Task: estimate the r2SCAN+rVV10 result for CuZn (110)/ReB2 (10−10) (rhenium diboride type).
Answer: work of separation 3.82 J/m², work of adhesion (at most twice the metal's surface energy) 3.23 J/m², contact angle 0 degrees and spacing 1.86 Å

Task: estimate the r2SCAN+rVV10 result for Pm-3n Nb3Pt(111) on P3121 BiPO4(0001) (remark: this method failed a lab check: work of separation).
Answer: work of separation 2.53 J/m²

Q: What does r2SCAN+rVV10 give for the InSe (0001) (P63/mmc)/La2GeI2 (0001) (R-3m) interface?
A: The work of separation is 0.19 J/m², the shortest distance across is 3.77 Å and the interface dipole is 0.02 eV.

Task: estimate the r2SCAN+rVV10 result for the Ga2AsP (100) (P-4m2) [zincblende (110)]/CuGaS2 (101) (I-42d) interface.
Answer: work of separation 0.77 J/m², shortest distance across 2.15 Å and interface dipole -0.35 eV

Task: estimate the r2SCAN+rVV10 result for the PdCoO2 (0001) (R-3m)/CaF2 (111) (Fm-3m) interface (remark: this method failed a lab check: work of separation).
Answer: work of separation 0.91 J/m²

Task: estimate the r2SCAN+rVV10 result for the ZrO2 (100) (P42/nmc)/Ag2ZnSiO4 (010) (Pc) interface.
Answer: work of separation 1.74 J/m², shortest distance across 1.99 Å and interface dipole -0.36 eV

Q: What does r2SCAN+rVV10 give for the TiB2 (0001) (P6/mmm)/Ta3N5 (001) (Cmcm) interface (remark: this method failed a lab check: work of separation)?
A: The work of separation is 4.64 J/m².

Q: What does r2SCAN+rVV10 give for P6/mmm CoSn(10-10) on Cmcm ScGe(111)?
A: The work of separation is 2.31 J/m², the shortest distance across is 2.28 Å and the contact potential is 0.22 eV.